DFT results

DFT-r2SCAN gives Sr4N2HI (R-3m) a V/N of 23.4 Å3/atom.
DFT-PBEsol predicts that SnGeSi (Imm2) has a min. optical phonon freq. at Γ (imag. as negative) of 49.30 1/cm.